{"compound": "SiC (carborundum)", "space_group": "P6₃mc", "system": "30° Shockley partial dislocation on the basal plane, 4H polytype, Burgers vector 1/3⟨1-100⟩, line along ⟨11-20⟩, glide plane (0001), core structure: shuffle set, without the glide set's core column, dipole array with cores 17 Å apart", "method": "r2SCAN meta-GGA", "remark": "not checked against measurements", "Kb²/4π [eV/Å]": 0.316, "ΔV/L, averaged over the C and Si cores [Å³/Å]": 3.0}
{"compound": "the reaction C2H4* → CH2CH* + H* on Rh(111) precovered with 4.0 CH per nm²", "system": "1.01 nm² cell", "method": "r2SCAN+rVV10//rev-vdW-DF2", "remark": "the same calculation in rev-vdW-DF2 missed its lab check on clean surfaces' barriers; any barrier to entering the layer is left out; the slab's lower magnetic state isn't used", "transition-state level on the energy profile, with the gas-phase reactant as zero [eV]": -0.95}
{"compound": "wurtzite Al₀.₆₇Sc₀.₃₃N(0001) thin-film capacitor with its top and bottom Al(111) electrodes shorted together", "system": "8 cation planes thick, ordered alloy with zigzag chains of the rarer cation, fcc Al strained to fit the film, abrupt single-domain model, with 1/3 N removed for each outermost cation at its top interface, polarized away from the top interface, at the interface that the polarization points away from", "method": "r2SCAN+rVV10", "remark": "not checked against measurements", "surface density of contacts between the film's N and the electrode's Al [per nm²]": 7.2, "min. contact length (film N to electrode Al) [Å]": 1.93, "average N(film)–Al(electrode) bond length [Å]": 1.93, "surface density of contacts between the film's Sc and the electrode's Al [per nm²]": 10.9, "min. contact length (film Sc to electrode Al) [Å]": 2.87, "average Sc(film)–Al(electrode) bond length [Å]": 3.15}
{"compound": "gaseous WO2", "system": "name: tungsten dioxide", "method": "PBE0-D3(BJ)//ωB97X-D3(BJ)", "singlet–triplet splitting ΔEST (triplet minus singlet, no ZPE) [eV]": 0.14}
{"compound": "NiAl", "space_group": "Pm-3m", "system": "Ti on Ni's site", "method": "GGA-PBEsol", "remark": "it's magnetic in only some functionals", "Ti defect site moment along the supercell's total magnetic moment [μB]": 0.00}
{"compound": "gaseous AsS", "system": "name: arsenic monosulfide", "method": "binary-encounter-Bethe (BEB) theory on Hartree-Fock orbitals with an ωB97M-V threshold", "remark": "not checked against measurements", "σ_max (total electron-impact ionization) [Å²]": 7.68, "electron energy at the ionization cross section maximum [eV]": 56}
{"compound": "the gas-phase dissociation PdMe → Pd + CH3", "method": "ωB97M-V//ωB97X-D3(BJ)", "remark": "not checked against measurements", "energy required to break the bond at T = 0 K [eV]": 1.66}
{"compound": "Y–O bond cleavage in Y(OH)₂(H₂O)-OY(OH)₂(H₂O) (a cluster model of Y₂O₃) by HF₂⁻ in aqueous solution", "system": "1 M etchant, 3 more waters treated explicitly, bond from the metal to the incoming group forms first", "method": "B3LYP-D4/C-PCM", "remark": "this method missed its lab check; the metal has fewer neighbors than in many solids, so may react far more easily than its film; the metal may hold too few waters; ωB97M-V's barriers on metals are below measured ones; forms with a further bridge, which can be much lower, were left out", "free-energy increase ΔG at 25 °C between the two states identified by ωB97M-V as setting the barrier [kJ/mol]": 43.6}